compound  symmetry  system  theory  remark  formation energy [eV]
Zr$_{5}$C$_{3}$Sn$_{2}$  P$\bar{1}$  neutral missing Zr atom ($\mathrm{v_{Zr}}$) (site 2 of 3), 30-atom supercell, referenced to the pure elements  MACE-MPA-0 (machine-learned potential)  -  4.05
Sc$_{8}$Se$_{3}$S$_{4}$  C2/m  neutral Se self-interstitial ($\mathrm{Se_{i}}$), 30-atom supercell, referenced to the pure elements  OFR2  doubtful: it includes the strain energy of another functional's geometry  -3.73
InHf$_{4}$Te$_{8}$  R$\bar{3}$m  neutral missing Hf atom ($\mathrm{v_{Hf}}$) (site 1 of 2), 26-atom supercell, referenced to the pure elements  r2SCAN+SOC  doubtful: it includes the strain energy of another functional's geometry  2.16
SnTaS$_{3}$Se  P3m1  neutral missing S atom ($\mathrm{v_{S}}$) (site 1 of 3), 24-atom supercell, referenced to the pure elements  LDA  doubtful: it includes the strain energy of another functional's geometry  3.04
Al$_{3}$InP$_{2}$As$_{2}$  Amm2  neutral missing Al atom ($\mathrm{v_{Al}}$) (site 1 of 2), 32-atom supercell, referenced to the pure elements  rVV10  doubtful: it includes the strain energy of another functional's geometry  2.85
SrPtZn  P4/nmm  neutral Sr-on-Zn antisite, 24-atom cell, from the pure elements  r2SCAN  -  1.12
BaAgBiS3  P21/m, monoclinic  neutral vacancy on the Ag sublattice, supercell size: 24 atoms, reference: pure elements  MS-B86bl  doubtful: it includes the strain energy of another functional's geometry  0.65
HgCd$_{3}$Mg$_{2}$Te$_{6}$  P$\bar{4}$m2  neutral missing Te atom ($\mathrm{v_{Te}}$) (site 2 of 3), 24-atom supercell, referenced to the pure elements  r2SCAN  -  3.08
Mg3Ga2Si3N8  P-4  neutral Ga vacancy (site 1 of 2), 32-atom cell, from the pure elements  PBEsol  -  7.87
Rb$_{2}$Cs$_{2}$OBr$_{2}$  I4/mmm  neutral Li at an interstitial site ($\mathrm{Li_{i}}$), 35-atom supercell, referenced to the pure elements  PBEsol  -  0.56
Ir$_{4}$TaMg$_{3}$  P4/mmm  neutral antisite Mg on the Ta sublattice ($\mathrm{Mg_{Ta}}$), 32-atom supercell, referenced to the pure elements  LDA  doubtful: it includes the strain energy of another functional's geometry  2.01
Ca2Pt4AgGa3  P-4m2  neutral Pt vacancy (site 1 of 3), 30-atom cell, from the pure elements  HSE06  doubtful: it includes the strain energy of another functional's geometry  2.12
Sn$_{2}$Ge$_{6}$Se$_{7}$Te  Pm  neutral missing Ge atom ($\mathrm{v_{Ge}}$) (site 6 of 6), 32-atom supercell, referenced to the pure elements  r2SCAN+rVV10  -  1.41
ordered WS$_{1.5}$Te$_{0.5}$  P3m1  neutral antisite S on the Te sublattice ($\mathrm{S_{Te}}$) (site 2 of 2), 36-atom supercell, referenced to the pure elements  LDA  doubtful: it includes the strain energy of another functional's geometry  -1.64
NbMn8Ru3  P3m1  neutral Nb-on-Mn antisite (site 1 of 4), 36-atom cell, from the pure elements  r2SCAN+rVV10  -  0.97
Sn$_{3}$CdPb$_{3}$Te$_{7}$  P1  neutral missing Te atom ($\mathrm{v_{Te}}$) (site 7 of 7), 28-atom supercell, referenced to the pure elements  PET-OMAD-S (machine-learned potential)  -  1.72